First-principles data

crystal  symmetry  case  method  result
Ba6Pd2Au  C2/m  197Au Mössbauer spectrum  r2SCAN+rVV10  gold quadrupole splitting Δ 0.40 mm/s; gold electric field gradient (Vzz) 3.31 ×10²¹ V/m²; EFG asymmetry parameter η at the Au site 0.94
Y3Ir2Si4  C2/m  193Ir Mössbauer spectrum  r²SCAN  iridium quadrupole splitting Δ 3.95 mm/s; iridium electric field gradient (Vzz) 23.0 ×10²¹ V/m²; EFG asymmetry parameter η at the Ir site 0.85
palladium gold antimonide Pd₉Au₂Sb  P4/mmm, tetragonal  197Au Mössbauer effect  r²SCAN  gold quadrupole splitting Δ 0.20 mm/s; gold electric field gradient (Vzz) 1.90 ×10²¹ V/m²; EFG asymmetry parameter η at the Au site 0.00
TiRhAuZn intermetallic  P4mm, tetragonal  197Au Mössbauer effect  r²SCAN  gold quadrupole splitting Δ -0.57 mm/s; gold electric field gradient (Vzz) -5.40 ×10²¹ V/m²; EFG asymmetry parameter η at the Au site 0.00